Task: estimate the r2SCAN result for InGa4As2Sb3 (R3m).
Answer: DOS near E$_F$ (about ±0.4 eV) 0.034 states/eV per atom

Q: What does rVV10 give for Sc substituting for Ta in Ta$_3$Ni (Pm$\bar{3}$n, #223) (1/24 substitution)?
A: The DOS near E$_F$ (about ±0.4 eV) is 0.912 states/eV per atom.

Q: What does LDA give for N substituting for O (next to 1 Ru and 2 W) in RuWO5 (Amm2) (under -0.75% of biaxial strain in the (100) plane (on the ordered crystal's own axes), 20% N)?
A: The DOS near E$_F$ (about ±0.4 eV) is 0.450 states/eV per atom.

Task: estimate the BEEF-vdW result for Ag$_5$Cu$_3$ (C2/m, #12) (remark: doubtful).
Answer: DOS near E$_F$ (about ±0.4 eV) 0.260 states/eV per atom

Task: estimate the PBEsol result for BaSr$_3$Pd$_2$Ag$_6$Ga$_8$ (Fmm2, #42).
Answer: DOS near E$_F$ (about ±0.4 eV) 0.522 states/eV per atom

Task: estimate the HSE06 result for a neutral N vacancy (site 2 of 3) in Ti3Hf2C2N3 (Imm2) (50-atom cell).
Answer: DOS near E$_F$ (about ±0.4 eV) 0.265 states/eV per atom

Task: estimate the HSE06 result for FeRh2S4 (I41/amd) (remark: doubtful: it relaxed to a cell whose proportions differ from the given one's by over 8%).
Answer: DOS near E$_F$ (about ±0.4 eV) 0.213 states/eV per atom

Task: estimate the LDA result for Pb substituting for Ag in LaAu$_4$Ag$_2$ (I4/mmm, #139) (25% Pb doping).
Answer: DOS near E$_F$ (about ±0.4 eV) 0.420 states/eV per atom

Q: What does r2SCAN give for MgAg2TeSe4 (Imma)?
A: The DOS near E$_F$ (about ±0.4 eV) is 0.293 states/eV per atom.

Q: What does r2SCAN+SOC give for a neutral Se antisite on the S site (site 2 of 3) in a sheet of NbWS$_3$Se (36-atom host supercell)?
A: The DOS near E$_F$ (about ±0.4 eV) is 0.406 states/eV per atom.

Q: What does r2SCAN give for Co$_2$AuS$_4$ (I4$_1$/amd, #141)?
A: The DOS near E$_F$ (about ±0.4 eV) is 0.422 states/eV per atom.

Task: estimate the r2SCAN result for Re$_4$Al$_{11}$ (P$\bar{1}$, #2).
Answer: DOS near E$_F$ (about ±0.4 eV) 0.204 states/eV per atom